{"compound": "Cd5ZnSTe5", "space_group": "Pmm2", "method": "r2SCAN", "theoretical smallest direct gap [eV]": 1.095}
{"compound": "Hf₃Ta₂AlC₂", "space_group": "P3m1, trigonal", "method": "PBEsol", "volume [Å³/atom]": 15.8}